compound & symmetry & system & method & result \\
\hline
Sc$_{4}$AsTe$_{4}$ & C2/m & - & r2SCAN & cell parameter a 13.59 Å; unit-cell parameter b 4.058 Å; c-axis lattice parameter 10.04 Å \\
Y$_{2}$Ge & P31m & As$_{Ge}$ defect (site 2 of 2), 1 of 9 replaced & MACE-MPA-0 (machine-learned potential) & substitutional energy -0.85 eV \\
AgRhMg$_{6}$ & I4/mmm & V$_{Ag}^{×}$ defect, 72-atom supercell & PBEsol & DOS within ~0.4 eV of E$_{F}$ 0.352 states/eV per atom \\
GaAl3PSb3 & R3m & neutral P-on-Al antisite (site 2 of 3), 32-atom cell & r2SCAN & average outward movement of the atoms coordinating the defect site 0.044 Å; largest host-atom relaxation distance 0.046 Å \\